First-principles data

The (001) surface plane of ZrSrO3 (space group C2/c, monoclinic) (11.1 Å thick) was studied in r²SCAN+D3(BJ), where its CBM depth below vacuum equals 1.47 eV.
The (11-20) surface of BaCaS2 (space group P63/mmc) (6.2 Å film) was studied in r²SCAN+rVV10+SOC, where its CBM depth below vacuum equals 1.70 eV.
Within vdW-DF3-opt2, a sheet of ZrSSe (space group P2/m) (2 layers) is found to have a CBM depth below vacuum of 5.54 eV.
Within PBEsol+D3(BJ), the (100) surface plane of Ga3NP2 (space group I-4m2, tetragonal) (3.6 Å thick) is found to have a CBM depth below vacuum of 4.02 eV.
Within r²SCAN+D3(BJ), a sheet of MnS2O6F2 (space group P-3, trigonal) (layer count 2) is found to have a CBM depth below vacuum of 2.33 eV.
Within PBEsol, the (11-20) surface plane of Zn4KP3 (space group R-3m, rhombohedral) (8.0 Å thick) is found to have a CBM depth below vacuum of 3.33 eV.
Within PBEsol+D3, the (010) surface plane of BaCF (space group C2/m, monoclinic) (8.7 Å thick) is found to have a CBM depth below vacuum of 0.71 eV.
Within WC, the (100) surface of Mg5Se4Te (space group I-4m2) (4.3 Å film) is found to have a CBM depth below vacuum of 2.95 eV.
The (11-20) surface plane of SrBaTe2 (space group R3m, rhombohedral) (11.7 Å thick) was studied in r²SCAN+D4, where its CBM depth below vacuum equals 2.10 eV.
The (110) surface of Cs5H4Br (space group C2/m) (13.0 Å film) was studied in HSE06, where its CBM depth below vacuum equals 0.67 eV.
Within LDA, the (010) surface plane of SnPb4S4Se (space group Cm, monoclinic) (4.2 Å thick) is found to have a CBM depth below vacuum of 3.35 eV.
Within WC, the (100) surface plane of MgBa2S2I2 (space group I4/mmm, tetragonal) (12.4 Å thick) is found to have a CBM depth below vacuum of 2.11 eV.
Within HSEsol, the (110) surface of Ba2MgBi2 (space group Cmc21) (14.4 Å film) is found to have a CBM depth below vacuum of 2.12 eV.
Within r2SCAN, the (110) surface plane of SnSr2S3 (space group C2/c, monoclinic) (10.8 Å thick) is found to have a CBM depth below vacuum of 1.72 eV.
Within r2SCAN, the (001) surface plane of valentinite (Sb2O3) (10.8 Å thick) is found to have a CBM depth below vacuum of 3.29 eV.
Within r2SCAN, the (010) surface plane of ZnSnO2 (space group Pm, monoclinic) (5.1 Å thick) is found to have a CBM depth below vacuum of 3.52 eV.